crystal, system, functional, remark, average DOS within approximately ±0.4 eV of the Fermi level [states/eV per atom]
6R-tantalum disulfide, "Nb-for-Ta substitution (site 2 of 2), dopant: Nb, 12.5%", r2SCAN-L, "doubtful: the cells may differ in a second way, such as a distortion that only some of them made, so their differences needn't come from the stated change", 0.506